Calculated properties

oxygen-vacancy–hydrogen complex near the interface of an amorphous Al2O3 film on amorphous InGaZn4O7, within non-crystalline Al2O3, 1.9 Å from interface no. 1
functional: HSE06
remark: one site in one model; shallow levels aren't counted; the passivant doesn't stay bonded at the defect
stable charge across the gap of amorphous InGaZn4O7: 3 e

V_O near the a-HfO2/a-InGaZn4O7 interface, at a depth of 2.0 Å in amorphous InGaZn4O7 from interface 2, with 1 Ga, 1 In and 2 Zn nearest neighbors
functional: HSE06
remark: one site in one model; shallow levels aren't counted; the defect moves or rebonds away from this site; includes a wider rearrangement of the stack; a lower structure may be missing
stable charge across the gap of amorphous InGaZn4O7: 2 e